Computed values

When the etch step (*N)2(*NH)SiCl + HF(g) → (*N)2SiClF···*NH2 (HF adding across the Si-N back bond (to *NH)) on (0001) face of beta-Si$_3$N$_4$ carrying 6.0 NH$_2$ and 6.0 NH groups per square nanometer (1.50 nm² cell) is calculated with HSE06-D3(BJ)//r²SCAN+rVV10 with a ωB97M-V cluster correction (remark: not checked against measurements), the adsorption energy before reaction (negative if bound) is -0.71 eV and the reaction energy (from the separated reactants to the product) is 0.31 eV.

We ran HSE06-D3(BJ)//r²SCAN+rVV10 on the etch step (*O)SiF3 + COF2(g) → *OCOF + SiF4(g) (COF2 breaking the last Si-O back bond; once the site has reacted with 1 HF) on α-quartz SiO2(0001) with 9.7 geminal silanols per nm² (1.44 nm² cell) (remark: not checked against measurements) and found that its adsorption energy before reaction (negative if bound) is -0.21 eV, its reaction energy (from the separated reactants to the separated products) is -0.29 eV and its reaction energy (from the separated reactants to the adsorbed products, before desorption) is -0.01 eV.

We ran rev-vdW-DF2//r²SCAN+rVV10 on the reaction SiH2Cl2(g) → SiHCl2* + H* (dissociative adsorption) at two neighbouring top atoms (bare Si and bare Si) on Si(111) with H termination away from the reaction site (1.15 nm² cell) (remark: not checked against measurements) and found that its adsorption energy before reaction (negative if bound) is -0.35 eV and its reaction energy (from the separated reactants to the product) is -2.58 eV.

When the etch step (*Ge)2(*GeCl)GeCl + HCl(g) → (*Ge)(*GeCl)GeCl2 + *GeH (HCl breaking the Ge-Ge back bond) on mono-Cl-terminated Ge(100)-(2×1) (one Cl bonded to each dimer atom) (1.28 nm² cell) is calculated with rev-vdW-DF2//r²SCAN+rVV10 (remark: not checked against measurements), the adsorption energy before reaction (negative if bound) is -0.14 eV and the reaction energy (from the separated reactants to the product) is 0.36 eV.

We ran HSE06-D3(BJ)//r²SCAN+rVV10 on the ligand transfer O* + COCl2 → O-COCl* + Cl*, which hands Cl to a top Hf atom (originally bonded to 5 O) on bare a-HfO$_2$ (1.19 nm² cell) (remark: not checked against measurements; one patch of a glass that a learned potential made) and found that its adsorption energy before reaction (negative if bound) is -1.10 eV, its reaction energy (from the separated reactants to the product) is -3.41 eV and its reaction energy (from the separated reactants to the product, at the best site found) is -3.97 eV.

We ran r²SCAN+rVV10 on the etch step F2(g) → F (on a further Si) + F (on its neighbour Ge and a further Si), with the surface's Ge-Si parted (the first reaction of F2 near the Ge-Ge back bond of (*Ge)GeF3; once the site has reacted with 2 F2) on Si$_{0.5}$Ge$_{0.5}$(100) 2×1 with a single F bonded to each dimer atom (1.22 nm² cell) (remark: not checked against measurements; one random arrangement of the alloy) and found that its adsorption energy before reaction (negative if bound) is -0.21 eV and its reaction energy (from the separated reactants to the product) is -5.88 eV.

We ran ωB97M-V//r²SCAN+rVV10 on the reaction B(CH3)3(g) → B(CH3)2* + CH3* (dissociative adsorption) at two neighbouring atoms of a step's edge (bare C and bare C) on H-covered 4H-SiC(0001) with bilayer steps, apart from the reacting sites (2.62 nm² cell) (remark: not checked against measurements) and found that its adsorption energy before reaction (negative if bound) is -0.42 eV and its reaction energy (from the separated reactants to the product) is -2.97 eV.

We ran ωB97M-V//r²SCAN+rVV10 on the ligand transfer F* + BCl3 → Cl* + BFCl2, which hands Cl to a top Al atom (originally bonded to 3 O and 3 F; already with 1 Cl in place of as many F) on (0001) surface of fluorinated α-Al$_2$O$_3$, 15.3 F atoms/nm² (1.37 nm² cell) (remark: not checked against measurements) and found that its adsorption energy before reaction (negative if bound) is -0.36 eV and its reaction energy (from the separated reactants to the separated products, in the surface's lowest form found) is 0.63 eV.

We ran HSE06-D3(BJ)//r²SCAN+rVV10 on the reaction Mg(C5H5)2(g) + NH2* → NH(MgC5H5)* + C5H6(g) (exchange with a surface group; the two bonds swap partners) at a surface Ga atom on (0001) surface of GaN, hydrogen-terminated away from the reaction site (H on three top atoms in four, a neighbouring Ga bears H, 1.05 nm² cell) (remark: not checked against measurements; the surface rearranged as it relaxed) and found that its adsorption energy before reaction (negative if bound) is -1.62 eV, its reaction energy (from the separated reactants to the separated products) is 0.06 eV, its reaction energy (from the separated reactants to the adsorbed products, before desorption) is -0.54 eV and its desorption energy of the gaseous product is 0.60 eV.